## amorphous InGaZnO4 surface at a coverage of 6.9 OH per nm², surface Zn atom (bonded to 4 O, and to O of the adsorbate; 2.5 Å below the adsorbate-free surface's top heavy atom) beside reacted CO2 (turned into CHO3 (with OH from the slab, on In and Zn)), adsorbate coverage of 0.86 per nm²
HSE06 ΔSCF on r2SCAN+rVV10 geometries results
remark: its lab check passed, but had no case like this; one small patch, and a learned potential made the glass; the surface is metastable, as it has a lower form; other products may be lower
Zn 2p3/2 chemical shift referenced to the substrate's own Zn 2p3/2 line: 0.17 eV